First-principles data

Compound; Symmetry; Functional; Remark; E_f [eV per atom]
ScAlNb2O8; P2; DFT (LDA); doubtful: it includes the strain energy of another functional's geometry; -3.31
MgZn2P2; P-3m1; DFT-PBEsol; -; -0.39